Computed values

| Formula | Symmetry | System | Method | Theoretical bandgap energy [eV] | measured |
|---|---|---|---|---|---|
| HfTi3Si4 | Pm | ε_biax = +3% in the (001) plane | r²SCAN | 0.00 | - |
| HfSnSeS3 | - | sheet, +1% uniaxial strain along a shortest lattice vector | GGA-PBE | 0.00 | - |
| SnZnS2 | P-6m2 | - | HSE06@PBE | 1.96 | - |
| GeSe | - | sheet | GGA-PBE | 1.12 | - |
| chalcopyrite CuInSe2 | - | at a pressure of 1 GPa | GGA-PBEsol | 0.00 | CuInSe2 (chalcopyrite, I-42d) at ambient pressure: band gap = 1.0 eV (298 K) |
| YB2 | P6/mmm | on the lattice of ScB2 | rev-vdW-DF2 | 0.00 | unstrained YB2 (phase not stated): band gap = 0 eV (metallic, no gap) |
| Li2BiNbO6 | R3 | ε_biax = -1% in the (10-10) plane | GGA-PBE | 1.38 | - |
| HfGeO4 | Cmmm | uniaxially strained by +1.5% along [010], zero transverse strain | revPBE | 1.41 | - |